Simulation summary

Mo10Si5P (C2, no. 5), neutral molybdenum-site vacancy (V(Mo)) (6-fold site), 32-atom supercell, elemental reference states by HSE06 (remark: doubtful: it includes the strain energy of another functional's geometry) => formation energy 1.3 eV
Ga3AlBa6Ge2Si2 (P1, no. 1) by MACE-MPA-0 (machine-learned potential) => volume 31 Å³/atom
Rh4GaAl3 (P4/mmm) by r²SCAN+SOC => density of states within about 0.4 eV of the Fermi level 0.341 states/eV per atom
Co5FeMn (P2/m, no. 10) by MACE-MPA-0 (machine-learned potential) => volume 11 Å³/atom
Ti2SiSb3 (P-4m2) by rMS-RPBEl => density of states within about 0.4 eV of the Fermi level 0.396 states/eV per atom
SnFe3Ta2 (P6_3/mmc, no. 194) by mBEEF => density of states within about 0.4 eV of the Fermi level 0.834 states/eV per atom, spin polarisation near the Fermi level 38.28 %, largest spin moment on one atom 2.184 μB
TiCsSeS2 (P-1, no. 2), (100) slab, t_film = 16.1 Å by GAM => electron affinity 4.0 eV
InIr2O6 (P-31m, no. 162), neutral oxygen-site vacancy (V(O)), 27-atom supercell by LDA => density of states within about 0.4 eV of the Fermi level 0.615 states/eV per atom, net spin moment of the cell 0.001 μB, largest spin moment on one atom 0.001 μB
Zn6AgPt5 (Cmmm, no. 65), neutral platinum-site vacancy (V(Pt)) (site 1 of 3), 36-atom supercell by HISS => density of states within about 0.4 eV of the Fermi level 0.188 states/eV per atom
V2Zr3Ge3 (P6_3/mcm, no. 193), neutral vanadium-site vacancy (v(V)), 32-atom supercell, elemental reference states by r²SCAN => formation energy 2.2 eV
In8N3As5 (I-4m2, no. 119), substitutional antimony impurity at the arsenic site (Sb(As)) (site 2 of 2), 1 in every 10 substituted by HSE06 => substitution energy 1.0 eV
VIr2Zn (P4/mmm), (110) surface, 5.9 Å film by r²SCAN => computed band gap 0.0 eV
Au3Rb2CsSbAs (Cm, no. 8) by PBEsol => median energy of the optical transitions 2.956 eV, energy of mixing from CsRb2Au3Sb2 and CsRb2Au3As2 in the R-3m structure 2.643 meV/atom
Ga3In3STe5 (Cm, no. 8), two-dimensional structure, 1L nanosheet by r²SCAN+D3(BJ) => formation energy -0.4 eV/atom
IrBa2O4 (I4/mmm, no. 139), (100) slab, t_film = 6.0 Å by LDA => work function 3.0 eV
dimagnesium silicate (Mg2SiO4) (Fddd, no. 70), (010) slab, t_film = 11.6 Å by HSE06 => surface energy 0.8 J/m2
iron digermanide (FeGe2), slab model of the (100) surface, ~9 Å thick, outermost Ge replaced by Sn by PBEsol+DMFT => largest lasting moment of a d shell in the paramagnet 1.007 μB, largest instantaneous moment of a d shell 1.952 μB, mass enhancement of the quasiparticles 2.399
platinous sulfide (PtS) (P4_2/m, no. 84), substitutional tungsten impurity at the platinum site (W(Pt)) (site 3 of 3), 1 in every 16 substituted by HSE06 => computed widest gap near the Fermi level 0.342 eV, computed gap between filled and empty levels 0.307 eV, net spin moment of the cell 4 μB, largest spin moment on one atom 2.525 μB [expt.: PtS (tetragonal, B17, P42/mmc): band gap = 0.64 eV (polycrystal, thermal gap, p-type)]
Zn2Mg9Sr3 (Immm, no. 71), neutral magnesium on the zinc site (Mg(Zn)), 42-atom supercell by vdW-DF3-opt1 => density of states within about 0.4 eV of the Fermi level 0.612 states/eV per atom
Co3Si (P63/mmc), Cr substituting for Co, 1 in 18 by PBEsol => density of states within about 0.4 eV of the Fermi level 1.287 states/eV per atom, spin polarisation near the Fermi level 2.24 %, net spin moment of the cell 1.11 μB, largest spin moment on one atom 0.664 μB
La4PoTe3 (Pm-3m), Sn substituting for Po, 1 in 4 by HSE06 => density of states within about 0.4 eV of the Fermi level 0.536 states/eV per atom
PbSrBa2Se4 (P2/m, no. 10), neutral strontium on the barium site (Sr(Ba)) (site 1 of 2), 32-atom supercell by evGW0@r²SCAN => computed widest gap near the Fermi level 3.447 eV, computed gap between filled and empty levels 3.447 eV
D022 VAl3 (I4/mmm), Mg substituting for Al (site 1 of 2), 1 in 27 by HISS => density of states within about 0.4 eV of the Fermi level 0.241 states/eV per atom
MgTlF3 (Pm-3m), neutral Tl vacancy, 40-atom cell by r²SCAN (remark: doubtful) => net spin moment of the cell 0.420 μB, largest spin moment on one atom 0.062 μB